Within CCSD(T)//ωB97X-D3(BJ), dissociative electron attachment to gas-phase NI3 giving NI2⁻ (a weakly bound complex of fragments) + I (remark: not checked against measurements) is found to have a thermochemical threshold energy at 0 K of -1.36 eV.
Within RPBE//r2SCAN+rVV10, the reaction HCl(g) → HCl(surface, split or whole) on HCl/m-ZrO2(-111) at a coverage of 3.0 HCl per nm², starting from the clean surface (A = 1.33 nm² per surface cell) (remark: not checked against measurements) is found to have a mean reaction energy (from zero up to this coverage) of -1.00 eV and a mean reaction energy (from 1.5 per nm² up to this coverage) of -0.83 eV.
Within ωB97M-V/C-PCM//B3LYP-D4, the aqueous cleavage of the Si-O bond of Si(CH3)3-OSi(OH)3 (a cluster model of a silylated oxide or low-k film) by HF (3 additional explicit water molecules, 1 M etchant, associative mechanism) (remark: this method missed its lab check) is found to have a Gibbs energy barrier at 25 °C (largest rise from the reactants or any minimum reached first) of 130.1 kJ/mol and a log10 of the Eyring rate per bond in s⁻¹ (25 °C, 1 mol/L of etchant) of -10.0.
Within ωB97M-V//r2SCAN+rVV10, the reaction Y* + ZrCl4(g) → [1 Zr in Y's place, with 1 Cl adsorbed]* + YCl3(g) at a top Y atom (originally bonded to 5 O) on adsorbate-free Y2O3(111) (bixbyite) (A = 1.94 nm² per surface cell) (remark: not checked against measurements) is found to have a reaction energy of the conversion of -2.20 eV.
electron-impact ion-pair formation from gas-phase Mo(CO)3(PF3) producing Mo(CO)2(PF3)⁻ and CO⁺ was studied in PBE0-D3(BJ)//ωB97X-D3(BJ) (remark: not checked against measurements), where its thermochemical threshold energy at 0 K equals 14.25 eV.
An O atom (bonded to 1 In, 1 Ga and 1 Zn; 2.79 Å from the defect) at an O vacancy (charge +2; the missing O was bonded to 1 In, 1 Ga and 1 Zn; nearest metals In at 2.3 Å, Zn at 2.4 Å, Ga at 2.7 Å, Zn at 2.9 Å and Zn at 3.5 Å) in InGaZnO4 (amorphous, low density, 4.75 g/cm³) was studied in r2SCAN (remark: such values missed their lab check; a learned potential made the glass; includes a lasting rearrangement of the glass), where its quadrupole coupling C_Q of ¹⁷O equals 4.48 MHz and its field-gradient asymmetry η equals 0.60.
Within HSE06 ΔSCF on r2SCAN geometries, a Zn atom (neighbours O at 1.92, 1.95, 2.07 and 2.09 Å; nearest metal Ga at 2.83 Å) in Ga-Zn-O in the amorphous phase (Ga:Zn at. ratio 2:1) (quenched, defect-free, sample ID 1) (remark: not checked against measurements; a learned potential made the glass) is found to have a core-level Zn 2p binding-energy shift (relative to its element's mean in the defect-free film) of 0.12 eV.
Within r2SCAN+rVV10, the reaction Hf-O + NH3 → Hf-NH2 + H-O of one molecule with one Hf-O bond in HfO2 with an amorphous structure (a single bond of length 3.55 Å selected for low TS energy, target Hf bound to 6 O, departing O bound to 3 Hf at 85°, 95° and 126° from the bond) (remark: a learned potential made the glass; other bonds change too; the attacked bond doesn't fully break; counted from a lower form of the glass) is found to have a zero-point correction to the transition-state energy (relative to the free gas and the empty glass) of 0.00 eV and a zero-point correction to the reaction energy (from the free gas and the empty glass) of 0.12 eV.
Within ωB97M-V//ωB97X-D3(BJ), dissociative electron capture by gaseous RhCl2(NH2) to give RhCl(NH2)⁻ and atomic chlorine (remark: not checked against measurements; a ground state's spin is unsure) is found to have a thermochemical threshold energy at 0 K of 0.24 eV.
the reaction Mo(C6H6)2(g) + 6 O2(g) → Mo(s) + C6H6(g) + 6 CO2(g) + 3 H2(g) was studied in r2SCAN+rVV10//rev-vdW-DF2 (remark: this method missed its lab check, putting depositions too far uphill), where its electronic reaction energy equals -24.61 eV, its reaction free energy with each gas at 1 bar (200 °C) equals -26.68 eV, its reaction free energy with each gas at 1 bar (300 °C) equals -27.05 eV and its reaction free energy with each gas at 1 bar (400 °C) equals -27.42 eV.
A Ge atom (bonded to 4 Si at 2.38 to 2.40 Å; 8.6 Å into the Si0.75Ge0.25 from the interface) in a stack of nitrided SiO2 on Si0.75Ge0.25(110) strained to Si was studied in HSE06 (remark: one small model of the interface), where its intrinsic-atomic-orbital (IAO) charge of Ge (ground state) equals -0.09 e.
Within r2SCAN, the F_N defect in wurtzite GaN (lowest-energy structure taken separately for each charge) (remark: not checked against measurements) is found to have a transition level above valence band (+2/0) of 2.10 eV, a pressure coefficient of the transition level's height above the valence band (+2/0) of -4 meV/GPa and a pressure coefficient of the transition level's depth below the conduction band (+2/0) of 40 meV/GPa.
the aqueous equilibrium [GeF3]⁻ + F⁻ ⇌ [GeF4]²⁻ was studied in PBE0-D3(BJ)/SMD//B3LYP-D4 with 12 explicit outer waters (remark: the same calculation in ωB97M-V/SMD missed its lab check; the method's mean absolute error on like measurements is 2.2 log units), where its log10 of the binding constant at 25 °C equals -6.0.
An O atom (bonded to 1 Ga and 2 Zn at 1.80 to 1.94 Å) (the lower in coupling of 2 such) in Ga-Zn-O in the amorphous phase (Ga:Zn at. ratio 1:2) (quenched, defect-free, sample ID 2) was studied in HSE06 on r2SCAN geometries (remark: such values missed their lab check; a learned potential made the glass), where its quadrupole coupling C_Q of ¹⁷O equals 5.16 MHz.
the gas-phase reaction SO2Cl2 → SO2Cl + Cl was studied in CCSD(T)//PBE0-D3(BJ) (remark: not checked against measurements), where its bond dissociation enthalpy at 298 K equals 245.4 kJ/mol.
Within r2SCAN+rVV10, the reaction SiHCl3(g) → SiCl3* + H* (dissociative adsorption; SiCl3 goes to the Ge atom and H to the Si atom) at the two atoms of one dimer (bare Si and bare Ge) on 2×1-reconstructed clean Si(001) (lateral cell area of 2.36 nm²) is found to have a zero-point correction to the activation barrier (from the adsorbed state) of -0.01 eV, a zero-point correction to the transition-state energy (relative to the separated reactants) of -0.02 eV, a zero-point correction to the adsorption energy before reaction of -0.01 eV and a zero-point correction to the reaction energy (from the separated reactants to the product) of 0.02 eV.
Within r2SCAN+rVV10, the reaction N-H* + SiH3Cl → N-SiH3* + HCl on amorphous Si3N4 surface with 4.3 NH2 nm⁻² and 4.3 NH nm⁻² (slab cell with a surface area of 1.16 nm²) (remark: not checked against measurements; its edge-sharing tetrahedra may be unusually reactive; one patch of a glass that a learned potential made; the adsorbed by-product has given its proton to another atom; the slab has a lower form) is found to have a reaction energy (from the separated reactants to the adsorbed products) of -0.91 eV and a desorption energy of the gaseous product of 1.12 eV.
Ti(NH3)I2 adsorbed on N/Ti-terminated TiN(100) was studied in rev-vdW-DF2, where its net Bader charge on the adsorbate equals 0.11 e, its work function change on adsorption (one adsorbate per 1.07 nm²) equals 0.15 eV and its highest harmonic wavenumber of the adsorbate equals 3435 cm-1.
a 5-layer stack of WS2 in AbA BcB CaC AbA BaB stacking (anion positions in capital letters, lowest atomic plane first) was studied in rev-vdW-DF2 (remark: not checked against measurements), where its lattice constant (fixed at the lone layer's) equals 3.170 Å, its interlayer binding energy (per interface) equals 22.63 meV/Å², its electrostatic potential step (vacuum above minus below) equals -183.4 mV and its out-of-plane 2D polarization (positive upward) equals -1.624 pC/m.
the gas-phase reaction TaF4(OiPr) → TaHF4 + Me2CO was studied in ωB97M-V//PBE0-D3(BJ) (remark: not checked against measurements), where its reaction enthalpy at 298 K equals 213.5 kJ/mol, its Gibbs energy of reaction at 298 K and 1 bar equals 166 kJ/mol, its Gibbs energy of reaction at 500 K and 1 bar equals 131 kJ/mol and its Gibbs energy of reaction at 700 K and 1 bar equals 96 kJ/mol.
Within PBEsol, the 8-formula-unit anatase TiO2 supercell with 3 Ge substituted for Ti (single stress-free SQS cell, P2, axes as in undistorted anatase, a ≤ b, mechanically clamped monodomain at 0 K) (remark: the same calculation in r2SCAN+rVV10 missed its lab check) is found to have a permittivity between fields of ±1 MV/cm (along b) of 28.3, a polarization induced by 1 MV/cm (along b, in the stiffer sense) of 2.41 μC/cm², an energy density stored at 1 MV/cm (along b, in the stiffer sense) of 1.20 J/cm³, a polarization induced by 1 MV/cm (along b, in the softer sense) of 2.42 μC/cm² and an energy density stored at 1 MV/cm (along b, in the softer sense) of 1.21 J/cm³.
N trapped at a vacancy in Co in Fm-3m (ferromagnetic, N next to 5 Co) was studied in RPBE (remark: not checked against measurements), where its binding energy of interstitial N to the vacancy (positive if they attract, without zero-point energy) equals 0.42 eV and its binding energy of interstitial N to the vacancy (positive if they attract, with zero-point energy) equals 0.42 eV.
the gas-phase dissociative ionization e⁻ + AlMeI → AlI + CH3⁺ + 2 e⁻ was studied in ωB97M-V//ωB97X-D3(BJ) (remark: not checked against measurements), where its thermochemical threshold energy at 0 K equals 11.14 eV.
Within transition-state theory on HSE06-D3(BJ)//r2SCAN+rVV10, the reaction O-H* + Ru(EtCp)2 → O-Ru(EtCp)* + EtCpH (Ru(EtCp)2 = bis(ethylcyclopentadienyl)ruthenium) at a full inhibitor layer of 3-hexyne (bound by hexyne + H* → C6H11*; 2.7 per nm²), less one molecule per cell, on a-TiO2 with a surface OH coverage of 4.1 per nm² (10 Pa gas pressure, 1.46 nm² cell) (remark: not checked against measurements; one patch of a glass that a learned potential made; the separated products may be too high; with estimated vibrations) is found to have a Arrhenius activation energy of desorption of the gaseous product (250 °C) of 1.19 eV and a log10 of the rate constant of desorption of the gaseous product in s⁻¹ (250 °C) of 6.8.
a pair of neutral B and Xe atoms in vacuum (lowest-lying state found, classical elastic scattering, repulsive part of the interaction, vs. relative kinetic energy) was studied in scalar-relativistic PBE0 (remark: not checked against measurements), where its momentum-transfer cross section (at 100 eV) equals 3.10 Å², its momentum-transfer cross section (at 300 eV) equals 1.64 Å², its momentum-transfer cross section (at 1000 eV) equals 0.736 Å² and its momentum-transfer cross section (at 3000 eV) equals 0.306 Å².
lone nickel atom on a free-standing one-layer 1T-TiS2 membrane with one missing S atom in the top face was studied in RPBE on r2SCAN+rVV10 geometries (remark: not checked against measurements), where its barrier to pass through the sheet from where it lands (from above) equals 1.10 eV and its barrier to pass through the sheet from where it lands (from below) equals 1.67 eV.
Within RPBE//rev-vdW-DF2, the CoSi(201) surface in P213 (outer planes as cut: Co/Co/Co/Si at depths of 0.0/0.4/0.6/0.8 Å) (remark: not checked against measurements) is found to have a work function of 4.18 eV. Measurements on CoSi (P213) find a work function of 4.87 eV (polycrystal).
Within r2SCAN+rVV10, the reaction Mo(CO)6 → Mo(CO)6* (between the inhibitors) at a full inhibitor layer of butyl(dimethylamino)dimethylsilane (bound by SiMe2(nBu)(NMe2) → SiC8H20N* + ½ H2; 2.0 per nm²) on bare W(110) (1.48 nm² cell) (remark: not checked against measurements; the inhibitors move aside, over an unknown barrier) is found to have a reaction energy (from the separated reactants to the adsorbed products) of -3.63 eV.
Within r2SCAN, an O atom (bonded to 2 In, 1 Ga and 1 Zn; to 2 In and 1 Ga without the defect; 3.04 Å from the defect) at an O vacancy holding two H (charge 0; as two H on metals; the missing O was bonded to 2 In, 1 Ga and 1 Zn; nearest metals Zn at 1.9 Å, Ga at 2.1 Å, In at 2.5 Å, In at 3.1 Å and In at 3.6 Å) in amorphous In-Ga-Zn oxide (In:Ga:Zn = 3:2:1) (remark: not checked against measurements; a learned potential made the glass; with the core hole its sign may differ) is found to have an initial-state O 1s binding-energy shift (relative to its element's mean in the defect-free film) of 0.41 eV and an initial-state O 1s binding-energy shift (relative to the same atom without the defect) of 0.07 eV.
non-polar orthorhombic (Pbcn) Hf0.5Zr0.5O2 with W on 6.25% of the cation sites and charge-compensating vacancies on 3.12% of the cation sites (no applied stress, one SQS realization with cell contents Zr15Hf14W2O64) was studied in PBEsol (remark: not checked against measurements), where its energy relative to the polar Pca21 phase equals 65.4 meV per formula unit.
Within rev-vdW-DF2, SiN(CH3)2 adsorbed on Mo/Si-terminated tetragonal MoSi2(110) (remark: this method missed its lab check) is found to have a formation energy (against CH4(g), NH3(g), SiH4(g) and H2(g)) of 0.50 eV.
a single copper adatom on Ru(0001) whose surface layer is a quarter Pt was studied in r2SCAN+rVV10 (remark: this method missed its lab check on metal adatoms; the added element's arrangement is assumed), where its adsorption energy from the free atom (negative if bound) equals -3.539 eV.